Calculated properties

1. CsCuCl2Br (100) (space group Cmcm), 10.8 Å thick: GGA-PBE (remark: doubtful: it includes the strain energy of another functional's geometry) E_surf 0.17 J/m2
2. PtAuSn8, (010) film, approximately 12 Å thick, indexed in the ordered unit cell, with Ga on the outermost Sn sites: r²SCAN+rVV10+SOC (remark: doubtful) electronic DOS in a window of about ±0.2 eV centered on the Fermi energy 0.412 states/eV per atom
3. Al5InTe3Se3, sheet: r²SCAN mean NN distance 2.536 Å, thickness d from the bottommost to the topmost atom 5.233 Å, cell parameter a 3.973 Å, b 20.61 Å, mean interatomic distance between indium and its 4 nearest neighbouring atoms 2.666 Å, mean interatomic distance between aluminum and its 4 nearest neighbouring atoms 2.588 Å
4. NbWTe4 (space group P-6m2), O_i (q = 0), 24-atom simulation cell, with respect to the elemental phases: GGA-PBE (remark: doubtful: it includes the strain energy of another functional's geometry) defect formation enthalpy ΔH_f -0.10 eV
5. Ta3W3Al2 (space group R32), Si substituting for Al, 25% Si: GGA-PBEsol cell parameter a 7.124 Å, unit-cell edge length c 8.708 Å, average bond length at the dopant site (12 nearest neighbors) 2.797 Å, change in average atomic volume -1.023 %
6. nisbite (NiSb2), (010) surface plane, 9.5 Å thick: r²SCAN WF 4.68 eV
7. InS, sheet: r²SCAN ionisation energy 6.62 eV
8. TaV4Cr (space group F-43m), H_i (q = 0), 24-atom simulation cell, with respect to the elemental phases: PET-OMat-S (machine-learned potential) defect formation enthalpy ΔH_f -0.15 eV
9. ordered PtGe0.25Si0.75 (space group Pm), Si_Pt (q = 0) (site 4 of 4), 32-atom simulation cell, with respect to the elemental phases: r²SCAN defect formation enthalpy ΔH_f 3.22 eV
10. Li2N2S3O3 (space group C2): LDA density 2.459 g/cm3, mean NN distance 1.530 Å, cell parameter a 9.205 Å, b 5.114 Å, unit-cell edge length c 6.201 Å, β (conventional cell) 120.6 °
11. ordered ZnS0.25Se0.5Te0.25 (11-20) (space group P3m1), 10.0 Å thick: GGA-PBEsol mean NN distance 2.379 Å, distance between the top and bottom atomic planes of the slab 8.985 Å, closest atom–atom distance 2.237 Å
12. ordered Cs0.5Na0.5F (space group R-3m): HSEsol theoretical minimum direct band gap 7.283 eV